Computed values

r²SCAN predicts that K3Tl3PtO8 [R-3m] has a K 3p PDOS per atom integrated over occupied states of 5.9, a normalized first moment of the occupied K 3p projected density of states about the VBM of -12.65 eV, a Tl 6s PDOS per atom integrated over occupied states of 0.9, a normalized first moment of the occupied Tl 6s projected density of states about the VBM of -5.31 eV, a Tl 6p PDOS per atom integrated over occupied states of 0.7 and a normalized first moment of the occupied Tl 6p projected density of states about the VBM of -3.19 eV.
r²SCAN predicts that Sc2Si [P-62m] has a Sc 3d PDOS per atom integrated over occupied states of 1.9, a centre of gravity of the occupied Sc 3d states with respect to the Fermi energy of -1.64 eV, a Si 3p PDOS per atom integrated over occupied states of 3.5 and a centre of gravity of the occupied Si 3p states with respect to the Fermi energy of -2.45 eV.